Calculated properties

tBuOH adsorbed on Ru(0001), with a quarter layer of O in hcp hollows (2×2) (non-dissociative adsorption, θ = 0.99 nm⁻²) was studied in vdW-DF2, where its shortest bond from adsorbate O to surface Ru equals 2.37 Å.